DFT results

We ran HSE06-D3(BJ)//r2SCAN+rVV10 with a ωB97M-V cluster correction on the etch step (*O)3SiF + HF(g) → (*O)2SiF2 + *OH (HF breaking the Si-O back bond) on a-SiO2 (1.4 free OH nm⁻²) (at the Si that starts bonded to F at 1.58, O at 1.63, O at 1.63 and O at 1.65 Å, whose 1.65 Å bond breaks, 1.45 nm² cell) (remark: not checked against measurements; one patch of a glass that a learned potential made; one site of one small amorphous model; other bonds change too; the surface is metastable, as it has a lower form) and found that its reaction energy (from the separated reactants to the product) is -2.07 eV.

When an O atom (bonded to 1 Al at 1.70 Å and 1 Hf at 1.90 Å with an angle of 147°; 1.5 Å from the defect's centre; 0.4 Å into the amorphous Al2O3 from the interface) at an O vacancy (charge +2; 0.5 Å into the amorphous Al2O3 from the interface) in a stack of a-HfO2 on a-Al2O3 is calculated with HSE06 hybrid DFT (remark: one small model of the interface; includes a wider rearrangement of the stack), the intrinsic-atomic-orbital (IAO) charge of O (ground state) is -0.79 e.

We ran DD-PBE0 on H interstitial in amorphous In-Ga-Zn-O (In:Ga:Zn = 3:1:2) (Fermi level at the conduction band minimum, against ½H2) (remark: a learned potential made the glass; the activation energy is too high, to judge by measurements) and found that its standard deviation over samples of the lowest formation energy plus long-range migration barrier (charge +1) is 0.15 eV.

When wurtzite AlN with Ca on 8.33% of the cation sites and Si on 8.33% of the cation sites ((0001) film at +1% biaxial strain, one quasi-random Al40Ca4Si4N48 cell) is calculated with HSE06 on r2SCAN+rVV10 geometries (remark: this method missed its lab check), the calculated band gap (counting any defect levels) is 4.3 eV.

We ran DFT (PBEsol) on diffusion of interstitial Na in C-type Y2O3 (path: the lowest for long-range travel, charge +1) (remark: not checked against measurements) and found that its migration barrier is 1.10 eV.

When an In atom (neighbours O at 2.04, 2.09 and 2.18 Å; nearest metal Zn at 2.77 Å; 3.41 Å from the defect) with the most spin in its sphere at an O vacancy holding one H (charge 0; as H on metal; the missing O was bonded to 2 In and 1 Ga; nearest metals Ga at 1.7 Å, In at 1.9 Å, Ga at 3.3 Å, In at 3.4 Å and Zn at 3.7 Å) in low-density a-InGaZnO4 model with ρ = 4.75 g·cm⁻³ is calculated with r2SCAN meta-GGA (remark: not checked against measurements; a learned potential made the glass; this method's Ga and In couplings were 30 to 70% too small in two measured radicals; the isotropic part lacks core polarization; this form is never the stable one in HSE06), the isotropic ¹¹⁵In hyperfine coupling is 6511 MHz, the principal ¹¹⁵In hyperfine value (smallest in size) is 6406 MHz, the principal ¹¹⁵In hyperfine value (middle in size) is 6407 MHz and the principal ¹¹⁵In hyperfine value (largest in size) is 6719 MHz.

When a surface Ru atom (bonded to 9 Ru, and to Hf of the adsorbate; level with the adsorbate-free surface's top heavy atom) beside intact adsorbed HfCp2Cl2 on bare Ru(0001) (coverage 0.99 per nm²) is calculated with r2SCAN ΔSCF on r2SCAN+rVV10 geometries (remark: its lab check passed, but had no case like this; at best metastable, as a reacted form is lower), the core-level Ru 3d5/2 binding energy (from the Fermi level, calibrated to one measured line) is 279.43 eV, the core-level Ru 3d5/2 binding-energy shift (relative to the substrate's own line) is -0.57 eV, the initial-state part of the Ru 3d5/2 shift (relative to the substrate's own line) is -0.56 eV and the final-state (screening) part of the Ru 3d5/2 shift (relative to the substrate's own line) is -0.01 eV.

We ran r2SCAN meta-GGA on an O atom (bonded to 4 In; 2.97 Å from the defect) at an O vacancy holding one H (charge -1; as H on metal; the missing O was bonded to 2 In and 1 Ga; nearest metals Ga at 2.0 Å, In at 2.7 Å, In at 3.0 Å, In at 3.1 Å and In at 3.4 Å) in In-Ga-Zn oxide (amorphous, 10:1:1 metal atomic ratio) (remark: not checked against measurements; a learned potential made the glass; it may ionize in a larger cell; metals trap two of the electrons, and in HSE06 such forms are almost never as stable as charge +1; includes a lasting rearrangement of the glass; without the cell's charged background, about 0.2 eV higher per unit of positive charge; with the core hole its sign may differ) and found that its initial-state O 1s binding-energy shift (relative to its element's mean in the defect-free film) is 0.38 eV and its initial-state O 1s binding-energy shift (relative to the same atom without the defect) is 0.35 eV.